First-principles data

ZrGa2-type TiAl₂, +1.5% [001] uniaxial strain
functional: GGA-PBE
longest Ti–neighbour distance in the first coordination sphere: 2.996 Å
strain averaged over the two transverse directions: -0.372 %

FeB-type TiSi, +3% [001] uniaxial strain
functional: GGA-PBE
longest Ti–neighbour distance in the first coordination sphere: 2.797 Å
strain averaged over the two transverse directions: -0.613 %

HfTiO₄ (space group Pmn2₁, orthorhombic), (001) in-plane biaxial strain of +1.5%
functional: GGA-PBEsol
longest Ti–neighbour distance in the first coordination sphere: 2.016 Å
strain along the (001) plane normal: -2.379 %

TiNb₂TaC₄ (space group P2/m, monoclinic), +2.4% [010] uniaxial strain
functional: r²SCAN
longest Ti–neighbour distance in the first coordination sphere: 2.224 Å
strain averaged over the two transverse directions: -0.527 %

TiTaC (space group Imma, orthorhombic), (001) in-plane biaxial strain of +2.25%
functional: GGA-PBEsol
longest Ti–neighbour distance in the first coordination sphere: 2.142 Å
strain along the (001) plane normal: -4.002 %

TiVO₄ (space group Cmmm, orthorhombic), (010) in-plane biaxial strain of -0.5%
functional: GGA-PBEsol
longest Ti–neighbour distance in the first coordination sphere: 1.994 Å
strain along the (010) plane normal: 0.173 %

TiO₂(B), -2% [010] uniaxial strain
functional: r²SCAN
longest Ti–neighbour distance in the first coordination sphere: 2.166 Å
strain averaged over the two transverse directions: 0.634 %

Ti2ZnSn (space group Pmmm), at 1.5 GPa
functional: GGA-PBEsol
longest Ti–neighbour distance in the first coordination sphere: 2.994 Å
volume change: -1.230 %

Ti₂MoN₃ (space group Immm, orthorhombic), pressurized to 4 GPa
functional: r²SCAN
longest Ti–neighbour distance in the first coordination sphere: 2.131 Å
volume change: -1.241 %

TiNbMo2 (space group Imm2), -0.75% biaxial strain in the (001) plane
functional: GGA-PBE
longest Ti–neighbour distance in the first coordination sphere: 3.190 Å
strain along the (001) plane normal: 0.769 %

Nb₂WTiO₈ (space group Pm, monoclinic), (001) in-plane biaxial strain of +0.8%
functional: r²SCAN
longest Ti–neighbour distance in the first coordination sphere: 2.015 Å
strain along the (001) plane normal: -1.030 %

Ti3Mo5CN7 (space group Cm), +1.2% biaxial strain in the (010) plane
functional: GGA-PBE
longest Ti–neighbour distance in the first coordination sphere: 2.207 Å
strain along the (010) plane normal: -0.847 %